{"formula": "rhombohedral Rb4KH5", "sg": "R-3m, No. 166", "case": "-2% equibiaxial strain in (0001)", "xc": "DFT-PBEsol", "calculated minimum direct band gap [eV]": 2.746}
{"formula": "tetragonal Sr2ZrTiN4", "sg": "P4mm, No. 99", "xc": "DFT-HSE06", "calculated minimum direct band gap [eV]": 2.031}
{"formula": "monoclinic Mg3ZnSeTe3", "sg": "Cm, No. 8", "case": "+0.75% equibiaxial strain in (100)", "xc": "DFT-HSE06", "calculated minimum direct band gap [eV]": 2.490, "strain energy per atom [meV/atom]": 0.827, "average in-plane stress (tensile positive) [GPa]": 0.572}
{"formula": "orthorhombic Al2PSb", "sg": "Pmc21, No. 26", "xc": "CAM-B3LYP", "calculated minimum direct band gap [eV]": 4.150}